First-principles data

- B20 PtAl, structure optimized with r2SCAN: LAK product ρλ of resistivity and mean free path (constant mean free path) 39.8 ×10⁻¹⁶ Ω m²
- YPtIn [P-62m, hexagonal], structure optimized with r2SCAN: r2SCAN+SOC product ρλ of resistivity and mean free path (constant mean free path, along a) 26.5 ×10⁻¹⁶ Ω m², product ρλ of resistivity and mean free path (constant mean free path, along c) 11.0 ×10⁻¹⁶ Ω m², product ρλ of resistivity and mean free path (constant mean free path, from the conductivity's mean over directions) 18.1 ×10⁻¹⁶ Ω m²
- YAl2Si2 [P-3m1, trigonal], structure optimized with r2SCAN: DFT-PBEsol product ρλ of resistivity and mean free path (constant mean free path, along a) 12.5 ×10⁻¹⁶ Ω m², product ρλ of resistivity and mean free path (constant mean free path, along c) 86.6 ×10⁻¹⁶ Ω m², product ρλ of resistivity and mean free path (constant mean free path, from the conductivity's mean over directions) 17.4 ×10⁻¹⁶ Ω m²
- ScRh3 [Pm-3m, cubic]: DFT (r2SCAN) (remark: not checked against measurements) product ρλ of resistivity and mean free path (constant mean free path) 7.47 ×10⁻¹⁶ Ω m²